B24CMg2 (P-4n2, #118), at 300 K / r2SCAN meta-GGA / lattice thermal conductivity 12 W/(m K) / isotopically pure lattice thermal conductivity 13 W/(m K) / lattice thermal conductivity in 100 nm grains 7.5 W/(m K) / lattice thermal diffusivity 4.7 mm²/s / isochoric heat capacity 2.52 MJ/(m³ K) / heat capacity weighted anharmonic linewidth percent of frequency 0.53
hexagonal calcium monoaluminate / r2SCAN meta-GGA / static dielectric constant 9.0